Calculated properties

At the DFT-PBEsol level, Cu₂CdSnO₄ (P3̄m1) (biaxial ε_∥ = +2.4%, (0001) plane) shows an ε_zz (z normal to the (0001) plane) of -1.784 %.
According to DFT (LDA), ordered W₀.₅Mo₀.₅N (P3m1) has a unit-cell edge length a of 2.903 Å, a lattice parameter c of 6.263 Å, a D_calc of 11.18 g/cm3 and an average nearest-neighbor distance of 1.971 Å.
At the AM05 level, Cs₂CuInBr₆ (I4/mmm) (remark: doubtful: it includes the strain energy of another functional's geometry) shows a formation energy of -1.14 eV atom⁻¹.
At the PBE+D3(BJ) level, AuBiS₂ (P3m1) shows a formation energy of -0.01 eV atom⁻¹.
According to DFT-PBEsol, a two-dimensional crystal of ZrMoS₄ (in-plane ε_xx = ε_yy = +1.2%) has a work function of 6.21 eV.
According to DFT-PBE, ordered Mg₀.₅Cd₀.₅SnO₃ (R3) (biaxial ε_∥ = -1%, (0001) plane) has an ε_zz (z normal to the (0001) plane) of 0.827 %.
At the PET-OMAD-S (machine-learned potential) level, NaNbS2 (P63/mmc) (+3% biaxial strain in the (10-10) plane) shows an E_strain of 13.72 meV atom⁻¹ and a mean in-plane normal stress in the tension-positive convention of 4.047 GPa.
According to DFT-PBE, ordered Cd₀.₇₅Zn₀.₂₅S₀.₂₅Se₀.₇₅ (Cm) (biaxial ε_∥ = +3%, (001) plane) has an E_strain of 9.672 meV atom⁻¹ and a mean in-plane normal stress in the tension-positive convention of 1.836 GPa.